alpha-quartz silica, Na<sub>i</sub> center, charge 0, spin 1/2, about C1 symmetry, nucleus: O with 2 Si at 1.60 to 1.71 Å and 1 Na at 2.34 Å, 1.71 Å from the atom with the most spin / HSE06 (remark: this charge is never the stable one) / integrated p spin density inside the atomic PAW sphere: 0.010 electrons